- ZrMoSi [No. 62], (001)-oriented surface, slab thickness = 4.1 Å: MS-B86bl vacuum work function 4.03 eV
- ReSTe [No. 216], Rh-for-Re substitution, 1/16 substitution: SevenNet-0 (machine-learned potential) (remark: doubtful) energy of substitution 0.12 eV
- MgHf2Pd9 [No. 123], Zn-for-Pd substitution (site 2 of 4), 1/18 substitution: rev-vdW-DF2 (remark: doubtful: it includes the strain energy of another functional's geometry) energy of substitution 0.21 eV
- Pb2MoO5 [No. 12], H-for-O substitution (site 3 of 4), 1/20 substitution: DFT-LDA net spin magnetization integrated over the cell 1 Bohr magnetons
- AcLaS4 [No. 8], (010)-oriented surface, slab thickness = 5.2 Å: r2SCAN meta-GGA ionization potential 5.21 eV
- PdSnSe3 [No. 12], Al-for-Pd substitution, 1/6 substitution: GGA-PBEsol (remark: doubtful: it includes the strain energy of another functional's geometry) energy of substitution -0.31 eV
- Zr2NbIn [P4/mmm], (110) surface, 9.9 Å film: r²SCAN+D3(BJ) surface energy 2.01 J m⁻²
- CaRhBi2 [No. 129]: r2SCAN meta-GGA lattice parameter a 4.558 Å, c-axis lattice parameter 9.950 Å
- Ca3Mg4 [No. 176]: MEAM (force field) bulk modulus B 30 GPa
- CrIr5 [P4/mmm], (110) surface, 3.8 Å film: HISS (remark: doubtful: it includes the strain energy of another functional's geometry) surface energy 3.47 J m⁻²
- Sr4Sb2N [No. 139], (100)-oriented surface, slab thickness = 12.6 Å: HISS computed band gap Eg 0.00 eV
- RbHS [No. 11], (010)-oriented surface, slab thickness = 10.1 Å: HSE12s (remark: doubtful: it includes the strain energy of another functional's geometry) surface energy 0.19 J m⁻²
- Fe6Co, (11-20) slab, ≈10-Å-thick layer, film plane {321} in the underlying cubic frame: HSE12s near-Fermi-level density of states (DOS, window half-width ≈ 0.2 eV) 0.325 states/eV per atom, spin polarization ratio near the Fermi energy -30.66 %, largest on-site spin moment 3.325 Bohr magnetons
- ThIr2Ge2 [Cmme], As substituting for Ge (5-fold site), 1 in 12: r2SCAN meta-GGA near-Fermi-level density of states (DOS, window half-width ≈ 0.4 eV) 0.462 states/eV per atom
- ordered Cd0.25Zn0.75S0.5Te0.5 [No. 156], As-for-Te substitution (site 1 of 2), 1/8 substitution: GGA-PBEsol (remark: doubtful: the moment doesn't fit the electron count, so bands are partly filled on this k-mesh) net spin magnetization integrated over the cell 0.550 Bohr magnetons, largest on-site spin moment 0.079 Bohr magnetons
- WCrMn4 [No. 216], Fe-for-W substitution, 1/4 substitution: r2SCAN meta-GGA near-Fermi-level density of states (DOS, window half-width ≈ 0.4 eV) 1.160 states/eV per atom, spin polarization ratio near the Fermi energy 55.93 %, net spin magnetization integrated over the cell 32.43 Bohr magnetons, largest on-site spin moment 3.016 Bohr magnetons